First-principles data

## Au3Ru (Pm-3m, no. 221)
PET-OMat-S (machine-learned potential) results
average volume per atom: 17.0 Å^3/atom

## BaO3Pd (C2/m, no. 12)
MACE-MPA-0 (machine-learned potential) results
average volume per atom: 15.6 Å^3/atom

## F6LuNi (R-3, no. 148), fixed LuRhF6 cell
r²SCAN results
highest spin moment of any atom: 2.256 μB

## Au3Zn2 (Immm, no. 71)
rev-vdW-DF2 results
remark: doubtful: it includes the strain energy of another functional's geometry
heat of formation: -0.17 eV/atom

## CdMgTe3Zn (Cc, no. 9)
PBEsol+U results
me*: 0.11 mₑ

## MgO8P4 (P-1, no. 2)
r²SCAN results
remark: without LO-TO splitting
highest optical phonon frequency at Γ: 1116 cm-1

## BiS2Sc3Te4 (R3m, no. 160)
TASK results
me*: 0.96 mₑ

## VFe (Pm-3m)
r²SCAN results
remark: doubtful
D(E) averaged from about 0.2 eV below to about 0.2 eV above EF: 0.904 states/eV per atom
Fermi-surface average of vF: 3.670 10⁵ m/s
near-EF spin polarization: 21.85 %
highest spin moment of any atom: 2.417 μB
experimental value: ordered moment = 1.14 μB (CsCl type, ordered, for Fe, approximate, derived from sublattice moments of 80% ordered sample)

## Cu2LaNbTa (I-4m2, no. 119)
PET-OMAD-S (machine-learned potential) results
average volume per atom: 19.0 Å^3/atom

## RbMgN3O6 (R3)
TASK results
remark: doubtful
me*: 4.60 mₑ

## O4SnZr (I-4m2, no. 119), ε_biax = +1.6% in the (001) plane
B3PW91 results
calculated bandgap energy: 5.02 eV

## AsGaSZn (R3m, no. 160)
r²SCAN results
unit-cell parameter a: 3.921 Å
c: 19.16 Å
crystallographic density Dx: 4.727 g/cm^3
average nearest-neighbor distance: 2.376 Å
shortest As–neighbor distance in the first coordination shell: 2.406 Å
longest As–X distance (X = first-shell neighbor): 2.427 Å

## Si8TiVW2 (P4/mmm, no. 123)
PET-OMat-S (machine-learned potential) results
VRH shear modulus G: 129.2 GPa
aggregate Young's modulus Y (VRH): 312.0 GPa
elastic constant C11: 272.4 GPa
elastic constant C12: 161.1 GPa
elastic constant C13: 90.81 GPa
elastic constant C33: 371.1 GPa

## nickel germanide (P4/nmm, no. 129), fixed NiSi cell
WC results
D(E) averaged from about 0.2 eV below to about 0.2 eV above EF: 0.282 states/eV per atom
Fermi-surface average of vF: 6.407 10⁵ m/s

## Cs3F3O3W (R3, no. 146)
PBEsol results
unit-cell parameter a: 6.697 Å
c: 16.36 Å
crystallographic density Dx: 5.389 g/cm^3
average nearest-neighbor distance: 2.230 Å

## HfPtSSe3 (P3m1, no. 156), under 1.5 GPa
r²SCAN+D3(BJ) results
lowest Γ-point phonon frequency excluding acoustic modes (imaginary reported as negative): 28.87 cm-1

## Ba2O4Ta (I4/mmm, no. 139), under 2 GPa
SevenNet-0 (machine-learned potential) results
remark: without LO-TO splitting
highest optical phonon frequency at Γ: 476 cm-1

## NPtTi3 (Pm-3m, no. 221)
OFR2 results
heat of formation: -1.32 eV/atom

## HfO4Pt (I4_1md, no. 109)
HSE06 results
heat of formation: -2.00 eV/atom

## AuB4Ba2Pt2Rh (C222, no. 21)
r²SCAN results
D(E) averaged from about 0.2 eV below to about 0.2 eV above EF: 0.309 states/eV per atom

## AlInLi2S2Se2 (P1, no. 1)
MACE-MPA-0 (machine-learned potential) results
bulk modulus K: 36 GPa

## SSe7TiZr3 (P3m1, no. 156)
LDA (VWN) results
calculated bandgap energy: 0.00 eV

## AgMg6Sn (P4/mmm, no. 123), fixed Mg6InSn cell
PBEsol results
ab-plane electron-phonon resistivity at 300 K: 10.95 μΩ cm
phonon contribution to the c-axis resistivity at 300 K: 10.24 μΩ cm
dimensionless electron–phonon coupling λel-ph: 0.479
electron mean free path at 300 K: 10.60 nm

## GaInSeTe (P3m1, no. 156)
rVV10 results
average volume per atom: 31.3 Å^3/atom

## TaNb2 (Cmmm)
PBEsol results
heat of formation: 0.00 eV/atom

## Mg5S4Te (I-4m2, no. 119)
LDA results
me*: 0.26 mₑ

## magnesium acetylide (P4_2/mnm, no. 136), ε_biax = -0.8% in the (110) plane
r²SCAN results
remark: without LO-TO splitting
highest optical phonon frequency at Γ: 1992 cm-1

## YScPtPd (F-43m)
HSE06 results
D(E) averaged from about 0.2 eV below to about 0.2 eV above EF: 0.504 states/eV per atom
Fermi-surface average of vF: 7.971 10⁵ m/s
VRH shear modulus G: 27.35 GPa
aggregate Young's modulus Y (VRH): 76.09 GPa
elastic constant C11: 165.6 GPa
elastic constant C12: 91.87 GPa

## AgCuGeTe4Zn (I-4, no. 82), ε_biax = +1.5% in the (001) plane
HSE12s results
average volume per atom: 29.6 Å^3/atom

## cubic Laves phase Cr2Ta, +2% axial strain along [111] at fixed cross-section
MN12-SX results
calculated bandgap energy: 0.00 eV

## PdPt2 (Fmmm, no. 69)
optB88-vdW results
D(E) averaged from about 0.4 eV below to about 0.4 eV above EF: 1.541 states/eV per atom

## La2CuZnN (P4/mmm)
HSE06 results
calculated bandgap energy: 0.00 eV